First-principles data

Pt(CH3)2Cp adsorbed on Si-terminated PtSi(011) (axes b < a < c) by rev-vdW-DF2 => nearest surface Si distance from adsorbate Pt 2.47 Å, shortest Pt(adsorbate)–Pt(surface) bond length 2.82 Å, nearest surface Si distance from adsorbate C 1.94 Å, longest intra-adsorbate Pt-C bond length 2.21 Å, length of the longest C-C bond within the adsorbed species 1.56 Å